Computed values

| Formula | System | Theory | Remark | Nearest-neighbor distance from the molecule's H to surface Co [Å] | Maximum H–H bond extension Δr/r_0 in the molecule on adsorption [%] | Q_Bader(adsorbate) [e] |
|---|---|---|---|---|---|---|
| bare cobalt(0001) | H2 adsorbed on a full inhibitor layer of bis(dimethylamino)dimethylsilane (bound by SiMe2(NMe2)2 → SiC6H17N2* + ½ H2; 0.7 per nm²), slab cell with a surface area of 1.47 nm² | r²SCAN+rVV10 | includes a rearrangement of the surface | 1.62 | 18 | -0.10 |